First-principles data

We ran rev-vdW-DF2//r2SCAN+rVV10 on the reaction Zr(OCH3)4* → Zr vacancy + Zr(OCH3)4(g) at a top Zr atom (originally bonded to 6 F) on ZrF4(-111) in the β phase (surface unit cell of 1.80 nm²) (remark: not checked against measurements; a state may be metastable) and found that its desorption energy of the etch product is 2.64 eV.

When the reaction HfCl2* + 2 F* → Hf vacancy + HfF2Cl2(g) at a top Hf atom (originally bonded to 6 F; already out on the surface, 6.3 Å from its lattice site) on F-covered monoclinic HfO2(-111), 18.3 F atoms/nm² (surface: rebuilt, cell area: 1.31 nm²) is calculated with RPBE//r2SCAN+rVV10 (remark: not checked against measurements; the surface has many rebuilt forms, and lower ones may exist; the surface is metastable, as it has a lower form), the desorption energy of the etch product is 0.71 eV.